Calculated properties

- Hf2SnN MAX phase, spin-orbit: if heavy: the Boltzmann equation for a metal (on r2SCAN's electron-phonon coupling, with PBEsol's spin-orbit correction) phonon-limited resistivity at 300 K in r2SCAN, with any correction for spin-orbit coupling 18.62 μΩ cm, phonon-limited resistivity at 300 K along the best direction 14.26 μΩ cm, ratio of the highest to the lowest resistivity by direction 3.36, mean free path of electrons at 300 K in r2SCAN, with any correction for spin-orbit coupling 7.1 nm, Drude lifetime of the electrons at 300 K in r2SCAN, with any correction for spin-orbit coupling 8.6 fs, resistivity at 300 K of a square wire 8 nm wide in r2SCAN, with any correction for spin-orbit coupling 21.9 μΩ cm
- ScZrN2 (No. 123), spin-orbit: if heavy: phonons alone in r2SCAN, at 300 K phonon-limited resistivity at 300 K in r2SCAN, with any correction for spin-orbit coupling 10.69 μΩ cm, mean free path of electrons at 300 K in r2SCAN, with any correction for spin-orbit coupling 10.7 nm
- ordered ScGa0.5Al2.5 (No. 123), spin-orbit: if heavy: phonons alone in r2SCAN, at 300 K phonon-limited resistivity at 300 K in r2SCAN, with any correction for spin-orbit coupling 7.43 μΩ cm, mean free path of electrons at 300 K in r2SCAN, with any correction for spin-orbit coupling 19.4 nm
- Mg2InH (No. 129), spin-orbit: if heavy: phonons alone in r2SCAN, at 300 K phonon-limited resistivity at 300 K in r2SCAN, with any correction for spin-orbit coupling 10.77 μΩ cm, mean free path of electrons at 300 K in r2SCAN, with any correction for spin-orbit coupling 12.2 nm
- TaMoCN (No. 25), spin-orbit: if heavy: the Boltzmann equation for a metal (on r2SCAN's electron-phonon coupling, with PBEsol's spin-orbit correction) phonon-limited resistivity at 300 K in r2SCAN, with any correction for spin-orbit coupling 18.13 μΩ cm, phonon-limited resistivity at 300 K along the best direction in r2SCAN, with any correction for spin-orbit coupling 14.99 μΩ cm, ratio of the highest to the lowest resistivity by direction in r2SCAN, with any correction for spin-orbit coupling 1.67, mean free path of electrons at 300 K in r2SCAN, with any correction for spin-orbit coupling 36.4 nm, Drude lifetime of the electrons at 300 K in r2SCAN, with any correction for spin-orbit coupling 71.3 fs, resistivity at 300 K of a square wire 8 nm wide in r2SCAN, with any correction for spin-orbit coupling 62.7 μΩ cm
- Ca7LuPd8 (No. 221), spin-orbit: if heavy: the Boltzmann equation for a metal (on r2SCAN's electron-phonon coupling, with PBEsol's spin-orbit correction) phonon-limited resistivity at 300 K in r2SCAN, with any correction for spin-orbit coupling 9.44 μΩ cm, phonon-limited resistivity at 300 K along the best direction in r2SCAN, with any correction for spin-orbit coupling 9.44 μΩ cm, ratio of the highest to the lowest resistivity by direction in r2SCAN, with any correction for spin-orbit coupling 1.00, mean free path of electrons at 300 K in r2SCAN, with any correction for spin-orbit coupling 26.0 nm, Drude lifetime of the electrons at 300 K 29.6 fs
- ScNb3Tc2Ru2H (P4/mmm), spin-orbit: if heavy: phonons alone in r2SCAN, at 300 K phonon-limited resistivity at 300 K in r2SCAN, with any correction for spin-orbit coupling 29.50 μΩ cm, mean free path of electrons at 300 K in r2SCAN, with any correction for spin-orbit coupling 7.6 nm
- Li5Ga2Al2 (No. 164), spin-orbit: if heavy: phonons alone in r2SCAN, at 300 K phonon-limited resistivity at 300 K in r2SCAN, with any correction for spin-orbit coupling 11.75 μΩ cm, mean free path of electrons at 300 K in r2SCAN, with any correction for spin-orbit coupling 18.4 nm
- Y2ZrNb2B10 (P6mm), spin-orbit: if heavy: phonons alone in r2SCAN, at 300 K phonon-limited resistivity at 300 K in r2SCAN, with any correction for spin-orbit coupling 11.52 μΩ cm, mean free path of electrons at 300 K in r2SCAN, with any correction for spin-orbit coupling 23.3 nm
- YGeH (No. 63), spin-orbit: if heavy: phonons alone in r2SCAN, at 300 K phonon-limited resistivity at 300 K in r2SCAN, with any correction for spin-orbit coupling 28.61 μΩ cm, mean free path of electrons at 300 K in r2SCAN, with any correction for spin-orbit coupling 10.5 nm
- ordered Mg0.5Cd0.5 (No. 123), spin-orbit: if heavy: phonons alone in r2SCAN, at 300 K phonon-limited resistivity at 300 K in r2SCAN, with any correction for spin-orbit coupling 5.46 μΩ cm, mean free path of electrons at 300 K in r2SCAN, with any correction for spin-orbit coupling 17.4 nm
- Y4AsSe3 (P63/mmc), spin-orbit: if heavy: phonons alone in r2SCAN, at 300 K phonon-limited resistivity at 300 K in r2SCAN, with any correction for spin-orbit coupling 31.55 μΩ cm, mean free path of electrons at 300 K in r2SCAN, with any correction for spin-orbit coupling 8.1 nm
- Na5Ca2N (No. 166), spin-orbit: if heavy: phonons alone in r2SCAN, at 300 K phonon-limited resistivity at 300 K in r2SCAN, with any correction for spin-orbit coupling 5.14 μΩ cm, mean free path of electrons at 300 K in r2SCAN, with any correction for spin-orbit coupling 34.5 nm
- PbSc3Te6 (No. 148), spin-orbit: if heavy: the Boltzmann equation for a metal (on r2SCAN's electron-phonon coupling, with PBEsol's spin-orbit correction) phonon-limited resistivity at 300 K in r2SCAN, with any correction for spin-orbit coupling 65.30 μΩ cm, phonon-limited resistivity at 300 K along the best direction 43.97 μΩ cm, ratio of the highest to the lowest resistivity by direction 49.71, mean free path of electrons at 300 K in r2SCAN, with any correction for spin-orbit coupling 8.6 nm, Drude lifetime of the electrons at 300 K in r2SCAN, with any correction for spin-orbit coupling 19.3 fs, resistivity at 300 K of a square wire 8 nm wide in r2SCAN, with any correction for spin-orbit coupling 71.4 μΩ cm
- Na5Ca2LaN2 (P-3m1), spin-orbit: if heavy: phonons alone in r2SCAN, at 300 K phonon-limited resistivity at 300 K in r2SCAN, with any correction for spin-orbit coupling 6.74 μΩ cm, mean free path of electrons at 300 K in r2SCAN, with any correction for spin-orbit coupling 32.2 nm
- Zr2Ga (No. 140), spin-orbit: if heavy: phonons alone in r2SCAN, at 300 K phonon-limited resistivity at 300 K in r2SCAN, with any correction for spin-orbit coupling 38.72 μΩ cm, mean free path of electrons at 300 K in r2SCAN, with any correction for spin-orbit coupling 3.4 nm
- PtTe (No. 164), spin-orbit: if heavy: the Boltzmann equation for a metal (on r2SCAN's electron-phonon coupling, with PBEsol's spin-orbit correction) phonon-limited resistivity at 300 K in r2SCAN, with any correction for spin-orbit coupling 29.00 μΩ cm, phonon-limited resistivity at 300 K along the best direction 20.24 μΩ cm, ratio of the highest to the lowest resistivity by direction 10.63, mean free path of electrons at 300 K in r2SCAN, with any correction for spin-orbit coupling 5.8 nm, Drude lifetime of the electrons at 300 K in r2SCAN, with any correction for spin-orbit coupling 10.0 fs, resistivity at 300 K of a square wire 8 nm wide in r2SCAN, with any correction for spin-orbit coupling 29.2 μΩ cm
- Lu2GaSi (No. 38), spin-orbit: if heavy: the Boltzmann equation for a metal (on r2SCAN's electron-phonon coupling, with PBEsol's spin-orbit correction) phonon-limited resistivity at 300 K in r2SCAN, with any correction for spin-orbit coupling 26.65 μΩ cm, phonon-limited resistivity at 300 K along the best direction 13.88 μΩ cm, ratio of the highest to the lowest resistivity by direction 5.80, mean free path of electrons at 300 K in r2SCAN, with any correction for spin-orbit coupling 6.8 nm, Drude lifetime of the electrons at 300 K in r2SCAN, with any correction for spin-orbit coupling 12.5 fs, resistivity at 300 K of a square wire 8 nm wide in r2SCAN, with any correction for spin-orbit coupling 19.1 μΩ cm
- KAg3Au2 (No. 191), spin-orbit: if heavy: the Boltzmann equation for a metal (on r2SCAN's electron-phonon coupling, with PBEsol's spin-orbit correction) phonon-limited resistivity at 300 K in r2SCAN, with any correction for spin-orbit coupling 8.82 μΩ cm, phonon-limited resistivity at 300 K along the best direction in r2SCAN, with any correction for spin-orbit coupling 4.85 μΩ cm, ratio of the highest to the lowest resistivity by direction in r2SCAN, with any correction for spin-orbit coupling 3.07, mean free path of electrons at 300 K in r2SCAN, with any correction for spin-orbit coupling 18.3 nm, Drude lifetime of the electrons at 300 K 16.2 fs, resistivity at 300 K of a square wire 8 nm wide in r2SCAN, with any correction for spin-orbit coupling 14.0 μΩ cm
- Mg3Al2B8O (R-3m), spin-orbit: if heavy: phonons alone in r2SCAN, at 300 K phonon-limited resistivity at 300 K in r2SCAN, with any correction for spin-orbit coupling 5.37 μΩ cm, mean free path of electrons at 300 K in r2SCAN, with any correction for spin-orbit coupling 63.3 nm
- Ni3CuAl5 (No. 160), spin-orbit: if heavy: phonons alone in r2SCAN, at 300 K phonon-limited resistivity at 300 K in r2SCAN, with any correction for spin-orbit coupling 8.87 μΩ cm, mean free path of electrons at 300 K in r2SCAN, with any correction for spin-orbit coupling 14.7 nm
- TaZn2 (No. 227), spin-orbit: if heavy: the Boltzmann equation for a metal (on r2SCAN's electron-phonon coupling, with PBEsol's spin-orbit correction) phonon-limited resistivity at 300 K in r2SCAN, with any correction for spin-orbit coupling 19.81 μΩ cm, phonon-limited resistivity at 300 K along the best direction in r2SCAN, with any correction for spin-orbit coupling 19.81 μΩ cm, ratio of the highest to the lowest resistivity by direction in r2SCAN, with any correction for spin-orbit coupling 1.00, mean free path of electrons at 300 K in r2SCAN, with any correction for spin-orbit coupling 7.7 nm, Drude lifetime of the electrons at 300 K 14.7 fs, resistivity at 300 K of a square wire 8 nm wide in r2SCAN, with any correction for spin-orbit coupling 35.9 μΩ cm
- TaSiAs (No. 129), spin-orbit: if heavy: the Boltzmann equation for a metal (on r2SCAN's electron-phonon coupling, with PBEsol's spin-orbit correction) phonon-limited resistivity at 300 K in r2SCAN, with any correction for spin-orbit coupling 61.28 μΩ cm, phonon-limited resistivity at 300 K along the best direction in r2SCAN, with any correction for spin-orbit coupling 58.86 μΩ cm, ratio of the highest to the lowest resistivity by direction in r2SCAN, with any correction for spin-orbit coupling 1.13, mean free path of electrons at 300 K in r2SCAN, with any correction for spin-orbit coupling 7.3 nm, Drude lifetime of the electrons at 300 K 16.1 fs, resistivity at 300 K of a square wire 8 nm wide in r2SCAN, with any correction for spin-orbit coupling 109.1 μΩ cm
- tetragonal tungsten disilicide (No. 139), spin-orbit: if heavy: the Boltzmann equation for a metal (on r2SCAN's electron-phonon coupling, with PBEsol's spin-orbit correction) phonon-limited resistivity at 300 K in r2SCAN, with any correction for spin-orbit coupling 10.79 μΩ cm, phonon-limited resistivity at 300 K along the best direction in r2SCAN, with any correction for spin-orbit coupling 8.58 μΩ cm, ratio of the highest to the lowest resistivity by direction in r2SCAN, with any correction for spin-orbit coupling 1.44, mean free path of electrons at 300 K in r2SCAN, with any correction for spin-orbit coupling 51.2 nm, Drude lifetime of the electrons at 300 K 64.7 fs, resistivity at 300 K of a square wire 8 nm wide in r2SCAN, with any correction for spin-orbit coupling 29.2 μΩ cm